Calculations on ZrAu6Zn5 (space group Cmmm) with r²SCAN yield an absorption cross section per unit volume of a small sphere in water from 400 to 700 nm of 12 μm²/μm³ and an absorption cross section per unit volume of a small sphere in water from 700 to 1350 nm of 3.4 μm²/μm³.

With r²SCAN, we obtain for SrScHfPt2 (space group I-4m2) an absorption cross section per unit volume of a small sphere in water from 400 to 700 nm of 20 μm²/μm³ and an absorption cross section per unit volume of a small sphere in water from 700 to 1350 nm of 8.5 μm²/μm³.

With r²SCAN, we obtain for MgIr2Ga (space group P4/mmm) an absorption cross section per unit volume of a small sphere in water from 400 to 700 nm of 17 μm²/μm³ and an absorption cross section per unit volume of a small sphere in water from 700 to 1350 nm of 9.5 μm²/μm³.

Calculations on Ag4Ga2La (space group Cmmm) with r²SCAN yield an absorption cross section per unit volume of a small sphere in water from 400 to 700 nm of 25 μm²/μm³ and an absorption cross section per unit volume of a small sphere in water from 700 to 1350 nm of 5.4 μm²/μm³.

With r²SCAN, we obtain for GeNTiV (space group P-3m1) an absorption cross section per unit volume of a small sphere in water from 400 to 700 nm of 17 μm²/μm³ and an absorption cross section per unit volume of a small sphere in water from 700 to 1350 nm of 5.1 μm²/μm³.

Calculations on CHfSbTi (space group P-3m1) with r²SCAN yield an absorption cross section per unit volume of a small sphere in water from 400 to 700 nm of 17 μm²/μm³ and an absorption cross section per unit volume of a small sphere in water from 700 to 1350 nm of 5.2 μm²/μm³.

Calculations on CHoRh3 (space group Pm-3m) with r²SCAN yield an absorption cross section per unit volume of a small sphere in water from 400 to 700 nm of 11 μm²/μm³ and an absorption cross section per unit volume of a small sphere in water from 700 to 1350 nm of 3.6 μm²/μm³.

Calculations on AuHf3Sb2Zr3 (space group P-62m) with r²SCAN yield an absorption cross section per unit volume of a small sphere in water from 400 to 700 nm of 15 μm²/μm³ and an absorption cross section per unit volume of a small sphere in water from 700 to 1350 nm of 4.3 μm²/μm³.

Calculations on Y6Sb2As3Te (space group C2/m) with r²SCAN+rVV10 yield an absorption cross section per unit volume of a small sphere in water from 400 to 700 nm of 11 μm²/μm³ and an absorption cross section per unit volume of a small sphere in water from 700 to 1350 nm of 3.8 μm²/μm³.

Calculations on H2PdRb (space group Cmcm) with r²SCAN yield an absorption cross section per unit volume of a small sphere in water from 400 to 700 nm of 17 μm²/μm³ and an absorption cross section per unit volume of a small sphere in water from 700 to 1350 nm of 14 μm²/μm³.

With r²SCAN, we obtain for S3ScSr2 (space group P-3m1) an absorption cross section per unit volume of a small sphere in water from 400 to 700 nm of 5.9 μm²/μm³ and an absorption cross section per unit volume of a small sphere in water from 700 to 1350 nm of 23 μm²/μm³.

Calculations on Y5AlSi5 (space group Cmcm) with r²SCAN yield an absorption cross section per unit volume of a small sphere in water from 400 to 700 nm of 13 μm²/μm³ and an absorption cross section per unit volume of a small sphere in water from 700 to 1350 nm of 6.0 μm²/μm³.